Calculated properties

1. gaseous Fe(C6H6), name: (benzene)iron: binary-encounter-Bethe (BEB) theory on G0W0 levels//ωB97X-D3(BJ) (remark: not checked against measurements; spin-contaminated) total ionisation cross section σ_ion for 8 eV electrons 0.716 Å², total ionisation cross section σ_ion for 10 eV electrons 1.62 Å², total ionisation cross section σ_ion for 12 eV electrons 2.79 Å², total ionisation cross section σ_ion for 15 eV electrons 4.96 Å², total ionisation cross section σ_ion for 20 eV electrons 8.87 Å², total ionisation cross section σ_ion for 30 eV electrons 14.5 Å²
2. gaseous Ir(dmae)2, name: bis(2-dimethylaminoethoxo)iridium: binary-encounter-Bethe (BEB) theory on Hartree-Fock orbitals with an ωB97M-V threshold (remark: not checked against measurements; its ionization threshold is unsure) total ionisation cross section σ_ion for 8 eV electrons 0.248 Å²